Calculated properties

rev-vdW-DF2 predicts that the band of the Mo-N stretch of N bonded to two Al and Mo (one mode per cell) at the reacting site after the step MoO2Cl2 → MoO2Cl* + Cl* on bare AlN(10-10) (0.9 nm² per periodic cell) (remark: the product may have lower forms) has an average length of the stretching bonds of 1.837 Å.
r²SCAN+rVV10 gives the band of the symmetric Si-O stretch of OH bonded to Si (mixed with the bend of OH bonded to Si; motion of the slab's own bonds; one mode per cell) on amorphous SiO2 with 2.1 OSiMe3 and 2.1 OH per nm² (1.5 nm² cell) (remark: one small patch, and a learned potential made the glass) an average length of the stretching bonds of 1.617 Å, a longitudinal Cartesian force constant between the bonded atoms of 28.2 eV/Å² and a relative weight of the specified vibration in the band of 31 %.
rev-vdW-DF2 gives the band of the O-H stretch of OH bonded to two Hf (one mode per cell) at the reacting site after the step O-H* + SiMe3(NMe2) → O-SiMe3* + HNMe2 on hydroxylated m-HfO$_2$($\bar{1}$11) with 2.3 terminal and 2.3 bridging OH groups per nm² (1.3 nm² per periodic cell) (remark: the product may have lower forms) an average length of the stretching bonds of 0.976 Å.
rev-vdW-DF2 gives the band of the Si-H stretch of SiH3 bonded to Ge (one mode per cell) at the reacting site before the step SiH3* → SiH* + H2(g) (at two bonded surface atoms (Ge-SiH3 and Ge-H)) on otherwise H-terminated Ge(110) (1.4 nm² per periodic cell) an average length of the stretching bonds of 1.491 Å.